Within DFT-LDA, Bi$_4$Te$_4$SeS (space group P2/m) (remark: doubtful: it includes the strain energy of another functional's geometry) is found to have an E$_{mix}$ (ref. Bi$_2$Te$_2$Se and Bi$_2$Te$_2$S, both R-3m) of 2.284 meV atom⁻¹.